Computed values

Calculations on tetragonal vanadium trialuminide (VAl₃) (space group I4/mmm) (D0₂₂, shear (010)/[100], all other stress components relaxed) with r2SCAN meta-GGA yield a frequency of the softest non-translational phonon mode in a small supercell under 21% shear strain (negative values denote imaginary modes) of 2.27 THz.

With r2SCAN+rVV10 on rescaled rev-vdW-DF2 geometries, we obtain for Nb substituting for one Ti atom at a depth of 0.8 Å in Si/Ti-terminated TiSi(210) (unit-cell axes b < c < a) (remark: the same calculation in rev-vdW-DF2 missed its lab check on pure metals) a Nb-for-Ti substitution energy vs. solid niobium and titanium of 0.15 eV and a solute segregation energy (zero at the corresponding site 5.1 Å deep, negative where this site is more stable) of -0.07 eV.

Calculations on Al on Si's site next to S on Si's site in diamond cubic Si (space group Fd-3m) (in its lowest form at each charge) with HSE06 hybrid DFT yield an Ω_rel for q = +1 with E_F at the valence-band maximum of 3.6 Å3, a relaxation volume ΔV_rel of the +1 charge state, Fermi energy at the conduction band edge of 0.7 Å3, a rate of change of the formation energy with equibiaxial tensile strain in (001), charge +1, Fermi level at the top of the valence band of -28 meV/%, a rate of change of the formation energy with uniaxial-stress tensile strain along [110], q = +1, Fermi energy at the valence band edge, lowest value over orientations of -16 meV/% and an upper limit over orientations of the formation energy vs. tensile strain slope, uniaxial stress along [110], charge +1, Fermi energy at the valence band edge of -10 meV/%.

With rev-vdW-DF2//r2SCAN+rVV10, we obtain for the reaction O-H* + O-Mn(EtCp)* → (O)2Mn* + EtCpH (later ligand exchange; following O-H* + Mn(EtCp)2 → O-Mn(EtCp)* + EtCpH; the grafted Mn is bonded to one O and one OH of the surface) on amorphous SiO2 with 4.1 OH per nm² (1.45 nm² cell) (remark: not checked against measurements; one patch of a glass that a learned potential made; the reference surface isn't in its lowest form) a product desorption energy of 1.18 eV.

With LAK on r2SCAN geometries, we obtain for a Zn atom (bonded to 4 O; 2.60 Å from the defect) at interstitial H (charge -1; as H on metal; nearest metals Zn at 1.6 Å, Zn at 1.8 Å, Zn at 2.6 Å, Ga at 2.9 Å and Ga at 3.4 Å) in non-crystalline In–Ga–Zn oxide with [In]:[Ga]:[Zn] = 1:3:6 (remark: such values missed their lab check; a learned potential made the glass; usually not the lowest form at this charge; includes a lasting rearrangement of the glass; the sign means little, as η is near 1) a ⁶⁷Zn C_Q of 35.6 MHz.

With HISS, we obtain for zinc on the silicon site near the interface of a-SiO₂ on a-InGaZnO₄ (2.1 Å from interface 2 in a-SiO₂, coordinated by 4 O) (remark: one site in one model; one charge is only metastable; includes a wider rearrangement of the stack; involves a charge at which the stack's own anions bond to each other; not converged with the cell's size; the same calculation in HSE06 missed its lab check) a thermodynamic transition level ε(+1/0) relative to the valence band maximum of amorphous InGaZnO₄ of -0.48 eV.

With optB88-vdW//rev-vdW-DF2, we obtain for adsorbed CH₃ on Al-terminated Al₃Ti(110) carrying 15.0 pre-adsorbed F per nm² (1.4 nm² surface supercell) (remark: the same calculation in rev-vdW-DF2 missed its lab check on clean surfaces; the surface itself rearranges; the layer rearranges into a lower form than its reference; may include a further rebuilding of the surface) an adsorption energy, with more negative values meaning stronger binding of -2.83 eV and an adsorption energy difference from the bare surface (positive if weaker) of -0.88 eV.

Calculations on a Ni dopant on a Bi site in alpha-bismuth telluride with HSE06 hybrid DFT (remark: spin-orbit coupling matters here, and is left out; less sure for a partly filled d or f shell; a charge may not be stable; this method missed its lab check) yield a (−/2−) thermodynamic transition level above the valence band edge of 0.82 eV and a (−/2−) thermodynamic transition level below the conduction band edge of 0.04 eV.

Calculations on a freestanding 1.3-nm-thick (0001)-oriented thin film of hexagonal tantalum nitride (TaN) (space group P6̄m2) (9 atomic planes, Ta termination on each side, ordered F adsorption on the top surface at 6.7 atoms nm⁻², [11̄00] transport at 300 K) with PBEsol on rescaled r2SCAN geometries (remark: not checked against measurements; a slightly lower magnetic state may exist) yield a conductance per unit width in the ballistic limit (Fermi energy shifted by -0.2 eV) of 6.54 G₀/nm, a conductance per unit width in the ballistic limit (Fermi energy shifted by -0.1 eV) of 6.01 G₀/nm, a conductance per unit width in the ballistic limit (Fermi energy shifted by +0.1 eV) of 4.77 G₀/nm and a conductance per unit width in the ballistic limit (Fermi energy shifted by +0.2 eV) of 4.01 G₀/nm.

With DFT (PBEsol), we obtain for perovskite BaTiO3 with 2 K for Ba and 2 Nb for Ti in 8 formula units (one quasi-random cell, stress-free, space group Cm, pseudocubic axes a ≤ b ≤ c, single domain at 0 K and fixed strain) (remark: the same calculation in r2SCAN+rVV10 missed its lab check; the cell is polar, so this may be a frozen ferroelectric's response) a mean static relative permittivity of 102, a static dielectric constant ε_0 in the a direction of 132, a static permittivity in the b direction of 132 and a static dielectric constant along c of 40.1.

Calculations on the W/o-ZrO₂/W stack in short circuit ((001)-oriented Pca2_1 film, (110)-oriented metal) (8 cation planes thick, bcc W strained to fit the film, abrupt single-domain model, polarization counted from cubic fluorite, with 1/2 N added for each outermost cation at its top interface, polarized away from the top interface, planes counted from the interface that the polarization points away from) with r2SCAN+rVV10 (remark: not checked against measurements) yield a DOS(E_F) of cation plane 1 of 0.068 per eV per cation, a DOS(E_F) of cation plane 2 of 0.0039 per eV per cation, a DOS(E_F) of cation plane 3 of 0.00018 per eV per cation, a DOS(E_F) of cation plane 4 of 1.8e-05 per eV per cation, a DOS(E_F) of cation plane 5 of 4.3e-05 per eV per cation and a DOS(E_F) of cation plane 6 of 0.00055 per eV per cation.

With RPBE on r2SCAN geometries, we obtain for Cd diffusion by exchange with a vacancy in hexagonal tungsten carbide (WC) (space group P6̄m2) (on the C sublattice, in a pair with one C vacancy) (remark: the same calculation in r2SCAN missed its lab check; an upper bound) an E_a for diffusion at constant c_v of 2.38 eV.